* PbSi3C4 in Amm2: PET-MAD-S 1.6 (machine-learned potential) Voigt–Reuss–Hill shear modulus 123.1 GPa, E_VRH 297.1 GPa
* B20 CoGe: PET-MAD-S 1.6 (machine-learned potential) volume 11.9 A^3/atom
* TiSiO4 in Cmmm, +2% biaxial strain parallel to (001), zero out-of-plane strain: HSE06 theoretical lowest direct band-gap energy E_dir 2.615 eV
* Sr2ZrTiO6 in P4/mcc, +3% isotropic strain within the (001) plane: PBEsol ε_zz (z normal to the (001) plane) -1.611 %